Calculated properties

Hf1 Ni1 Y1 [P4/nmm, No. 129]
functional: GGA-PBEsol
C33: 152.0 GPa
C44: 28.85 GPa
isotropically averaged Drude plasma energy: 3.395 eV
Drude ħω_p (ab-plane component): 3.611 eV
intraband plasma energy for polarisation parallel to the c axis: 2.915 eV
direction-averaged resistivity scaling figure of merit (ρ0λ): 13.32 10⁻¹⁶ Ω m²

Al2 Pb1 Pt1 Sr1 [I4mm, No. 107]
functional: HSE
C33: 106.9 GPa
C44: 35.15 GPa
Hill-averaged Poisson ratio: 0.290
polycrystalline longitudinal elastic wave velocity vl: 3.844 km s⁻¹
isotropic aggregate VS: 2.091 km s⁻¹
Debye temperature derived from elastic moduli: 244.8 K

Ag2 In1 La1 O4 [P-3m1, No. 164]
functional: GGA-PBEsol
C33: 234.8 GPa
C44: 8.31 GPa
Hill-averaged Poisson ratio: 0.406

Al3 Ba1 Mg1 [I-4m2, No. 119]
functional: HSE
C33: 91.50 GPa
C44: 49.06 GPa
Hill-averaged Poisson ratio: 0.186
polycrystalline longitudinal elastic wave velocity vl: 5.518 km s⁻¹
isotropic aggregate VS: 3.426 km s⁻¹
Debye temperature derived from elastic moduli: 384.3 K

Cs1 Na1 S1 [R-3m, No. 166]
functional: GGA-PBEsol
C33: 13.72 GPa
C44: 11.91 GPa
Hill-averaged Poisson ratio: 0.292
polycrystalline longitudinal elastic wave velocity vl: 2.734 km s⁻¹
isotropic aggregate VS: 1.482 km s⁻¹
Debye temperature derived from elastic moduli: 153.2 K

C1 Mn3 Pt1 [P-4m2, No. 115]
functional: GGA-PBEsol
C33: 371.1 GPa
C44: 89.99 GPa
highest phonon frequency at q = 0 for the cell used in the calculation: 706.5 cm⁻¹
largest on-site spin moment: 2.239 Bohr magnetons
Hill-averaged Poisson ratio: 0.247
polycrystalline longitudinal elastic wave velocity vl: 5.506 km s⁻¹

S7 Se1 Ta2 W2 [P3m1, No. 156]
functional: rVV10
C33: 58.78 GPa
C44: 9.45 GPa
Hill-averaged Poisson ratio: 0.271

LaInAl [P63/mmc]
functional: HSE
remark: doubtful: it relaxed to a cell whose proportions differ from the given one's by over 8%
C33: 43.85 GPa
C44: 58.00 GPa
Hill-averaged Poisson ratio: 0.221
polycrystalline longitudinal elastic wave velocity vl: 4.206 km s⁻¹
isotropic aggregate VS: 2.518 km s⁻¹
Debye temperature derived from elastic moduli: 278.2 K

Ag4 Au1 Ni1 [P4/mmm, No. 123]
functional: GGA-PBEsol
C33: 161.1 GPa
C44: 61.82 GPa
Hill-averaged Poisson ratio: 0.372
polycrystalline longitudinal elastic wave velocity vl: 3.984 km s⁻¹
isotropic aggregate VS: 1.799 km s⁻¹
Debye temperature derived from elastic moduli: 241.7 K

Pt3 Sr1 Tl2 [P6/mmm, No. 191]
functional: HSE
C33: 244.9 GPa
C44: 36.65 GPa
Hill-averaged Poisson ratio: 0.313
polycrystalline longitudinal elastic wave velocity vl: 3.517 km s⁻¹
isotropic aggregate VS: 1.837 km s⁻¹
Debye temperature derived from elastic moduli: 219.3 K

Au2 In1 Y3 [P4/mmm, No. 123]
functional: WC
C33: 107.5 GPa
C44: 45.71 GPa
Hill-averaged Poisson ratio: 0.331
polycrystalline longitudinal elastic wave velocity vl: 3.767 km s⁻¹
isotropic aggregate VS: 1.894 km s⁻¹
Debye temperature derived from elastic moduli: 221.8 K

Na2 Rb2 Se1 Te1 [P4mm, No. 99]
functional: LDA
C33: 34.54 GPa
C44: 7.28 GPa
Hill-averaged Poisson ratio: 0.304
polycrystalline longitudinal elastic wave velocity vl: 3.121 km s⁻¹
isotropic aggregate VS: 1.657 km s⁻¹
Debye temperature derived from elastic moduli: 174.5 K

Y2ZnNi3 [R-3m]
functional: GGA-PBEsol
C33: 183.7 GPa
C44: 28.20 GPa
Hill-averaged Poisson ratio: 0.333
polycrystalline longitudinal elastic wave velocity vl: 4.858 km s⁻¹
isotropic aggregate VS: 2.429 km s⁻¹
Debye temperature derived from elastic moduli: 325.1 K

Al3 Co1 Ir2 [P-3m1, No. 164]
functional: GGA-PBEsol
C33: 412.2 GPa
C44: 92.88 GPa
isotropically averaged Drude plasma energy: 4.289 eV
Drude ħω_p (ab-plane component): 4.305 eV
intraband plasma energy for polarisation parallel to the c axis: 4.258 eV
direction-averaged resistivity scaling figure of merit (ρ0λ): 19.33 10⁻¹⁶ Ω m²

Ir1 La1 P2 Ru1 [I-4m2, No. 119]
functional: HSE
C33: 154.8 GPa
C44: 26.40 GPa
Hill-averaged Poisson ratio: 0.307
polycrystalline longitudinal elastic wave velocity vl: 4.889 km s⁻¹
isotropic aggregate VS: 2.579 km s⁻¹
Debye temperature derived from elastic moduli: 329.5 K

CaCu2AgZn2 [P-3m1]
functional: HSE
C33: 68.19 GPa
C44: 26.06 GPa
Hill-averaged Poisson ratio: 0.275
polycrystalline longitudinal elastic wave velocity vl: 4.022 km s⁻¹
isotropic aggregate VS: 2.241 km s⁻¹
Debye temperature derived from elastic moduli: 283.9 K

Ge1 Ir3 [I4/mcm, No. 140]
functional: r²SCAN
C33: 497.4 GPa
C44: 105.4 GPa
Hill-averaged Poisson ratio: 0.326
polycrystalline longitudinal elastic wave velocity vl: 4.977 km s⁻¹
isotropic aggregate VS: 2.527 km s⁻¹
Debye temperature derived from elastic moduli: 347.1 K

As1 C2 Hf4 Si1 [P-6m2, No. 187]
functional: GGA-PBEsol
C33: 317.1 GPa
C44: 146.9 GPa
Hill-averaged Poisson ratio: 0.233
polycrystalline longitudinal elastic wave velocity vl: 5.359 km s⁻¹
isotropic aggregate VS: 3.160 km s⁻¹
Debye temperature derived from elastic moduli: 420.0 K

La3Zn2Ga [P4/mmm]
functional: GGA-PBEsol
C33: 74.55 GPa
C44: 35.97 GPa
Hill-averaged Poisson ratio: 0.291
polycrystalline longitudinal elastic wave velocity vl: 3.607 km s⁻¹
isotropic aggregate VS: 1.959 km s⁻¹
Debye temperature derived from elastic moduli: 221.9 K

Ir5Cu [P4/mmm]
functional: GGA-PBEsol
C33: 443.4 GPa
C44: 208.1 GPa
isotropically averaged Drude plasma energy: 7.425 eV
Drude ħω_p (ab-plane component): 7.924 eV
intraband plasma energy for polarisation parallel to the c axis: 6.309 eV
direction-averaged resistivity scaling figure of merit (ρ0λ): 5.455 10⁻¹⁶ Ω m²

Ge3 Pb2 [R3m, No. 160]
functional: GGA-PBEsol
C33: 78.68 GPa
C44: 19.15 GPa
Hill-averaged Poisson ratio: 0.296
polycrystalline longitudinal elastic wave velocity vl: 3.204 km s⁻¹
isotropic aggregate VS: 1.724 km s⁻¹
Debye temperature derived from elastic moduli: 184.8 K

S5 Se1 Ti2 Zr1 [P3m1, No. 156]
functional: HSE06+D3(BJ)
C33: 63.06 GPa
C44: 20.76 GPa
Hill-averaged Poisson ratio: 0.196

Na6 O1 Se2 [P-3m1, No. 164]
functional: HSE
C33: 53.06 GPa
C44: 22.61 GPa
Hill-averaged Poisson ratio: 0.234
polycrystalline longitudinal elastic wave velocity vl: 4.512 km s⁻¹
isotropic aggregate VS: 2.659 km s⁻¹
Debye temperature derived from elastic moduli: 322.7 K

Ag1 B1 Cu2 [R3m, No. 160]
functional: GGA-PBEsol
C33: 228.8 GPa
C44: 39.31 GPa
isotropically averaged Drude plasma energy: 6.492 eV
Drude ħω_p (ab-plane component): 6.653 eV
intraband plasma energy for polarisation parallel to the c axis: 6.158 eV
direction-averaged resistivity scaling figure of merit (ρ0λ): 9.782 10⁻¹⁶ Ω m²

SrPd2SiP [I4mm]
functional: GGA-PBEsol
C33: 188.7 GPa
C44: 65.90 GPa
Hill-averaged Poisson ratio: 0.302
polycrystalline longitudinal elastic wave velocity vl: 5.202 km s⁻¹
isotropic aggregate VS: 2.771 km s⁻¹
Debye temperature derived from elastic moduli: 355.0 K

Cd1 F6 Rb1 Sc1 [P312, No. 149]
functional: GGA-PBEsol
C33: 24.52 GPa
C44: 10.96 GPa
Hill-averaged Poisson ratio: 0.324
polycrystalline longitudinal elastic wave velocity vl: 3.477 km s⁻¹
isotropic aggregate VS: 1.773 km s⁻¹
Debye temperature derived from elastic moduli: 222.9 K

F1 La1 S1 [P-6m2, No. 187]
functional: GGA-PBEsol
C33: 152.1 GPa
C44: 35.82 GPa
Hill-averaged Poisson ratio: 0.302
polycrystalline longitudinal elastic wave velocity vl: 5.315 km s⁻¹
isotropic aggregate VS: 2.833 km s⁻¹
Debye temperature derived from elastic moduli: 351.9 K

Ba1 Cu2 N1 Si2 [I4/mmm, No. 139]
functional: GGA-PBEsol
C33: 231.1 GPa
C44: 46.07 GPa
Hill-averaged Poisson ratio: 0.297
polycrystalline longitudinal elastic wave velocity vl: 5.458 km s⁻¹
isotropic aggregate VS: 2.932 km s⁻¹
Debye temperature derived from elastic moduli: 385.6 K

Ba1 Se3 Y2 [P-3m1, No. 164]
functional: r²SCAN
C33: 99.82 GPa
C44: 52.80 GPa
Hill-averaged Poisson ratio: 0.276
polycrystalline longitudinal elastic wave velocity vl: 4.446 km s⁻¹
isotropic aggregate VS: 2.474 km s⁻¹
Debye temperature derived from elastic moduli: 272.6 K

Al1 Pd1 [R-3m, No. 166]
functional: r²SCAN
C33: 289.7 GPa
C44: 46.99 GPa
highest phonon frequency at q = 0 for the cell used in the calculation: 279.7 cm⁻¹
Hill-averaged Poisson ratio: 0.359
polycrystalline longitudinal elastic wave velocity vl: 5.595 km s⁻¹
isotropic aggregate VS: 2.624 km s⁻¹

ScTa2Al4 [I4/mmm]
functional: GGA-PBEsol
C33: 258.9 GPa
C44: 87.58 GPa
Hill-averaged Poisson ratio: 0.229
polycrystalline longitudinal elastic wave velocity vl: 5.912 km s⁻¹
isotropic aggregate VS: 3.506 km s⁻¹
Debye temperature derived from elastic moduli: 445.8 K

Bi1 Ca2 Cs2 Sb1 [P4mm, No. 99]
functional: HSE
C33: 25.16 GPa
C44: 5.90 GPa
Hill-averaged Poisson ratio: 0.268
polycrystalline longitudinal elastic wave velocity vl: 2.645 km s⁻¹
isotropic aggregate VS: 1.489 km s⁻¹
Debye temperature derived from elastic moduli: 138.9 K